Simulation summary

| Crystal | Space group | Functional | Result |
|---|---|---|---|
| Ti2MoMn3 | P4/mmm | r2SCAN | mean interband ε2 from 800 to 2500 nm 33 |
| Ca₂YMgS₄ | #10 | r2SCAN | absorption of a small sphere in water (400 to 700 nm) 4.1 μm²/μm³; absorption of a small sphere in water (700 to 1350 nm) 29 μm²/μm³ |
| Sc₆InAl₃ | #11 | r2SCAN | energy of formation -0.40 eV/atom |
| C₁₂H₁₂ErNaO₁₂ | #20 | r²SCAN+rVV10 | mean Bader charge (Na) 0.91 e; mean Bader charge (Er) 2.30 e; mean Bader charge (H) 0.36 e; mean Bader charge (C) 0.64 e; mean Bader charge (O) -1.27 e |
| Sr₄PtO₆ | #167 | r2SCAN | bulk modulus 105 GPa |
| RaEuAgS₃ | #12 | r²SCAN+rVV10 | net moment 1.00 μB/atom |
| Hf₃Ni₇As₄ | #12 | r2SCAN | mean interband ε2 from 800 to 2500 nm 31 |
| ErSi | #62 | r2SCAN | mean Bader basin volume (Er) 17.1 Å³; mean Bader basin volume (Si) 24.5 Å³ |
| Cu2NiO2 | C2/c | r²SCAN shifted to the HSE06 gap | calculated onset above band gap 0.12 eV; onset of direct absorption at 10 per μm 2.14 eV; efficiency of an ideal solar cell 0.5 μm thick by direct absorption 21.1 % |
| MoMnB₂ | #38 | r2SCAN | mean Bader basin volume (Mo) 12.6 Å³; mean Bader basin volume (Mn) 9.3 Å³; mean Bader basin volume (B) 8.2 Å³ |
| AgIn₅Ga₂ | #63 | r2SCAN | permittivity at 633 nm (ε1) -37; permittivity at 633 nm (ε2) 20 |
| LaAl | #57 | r2SCAN | interband ε2 (3 eV) 12; interband ε2 (5 eV) 7.7 |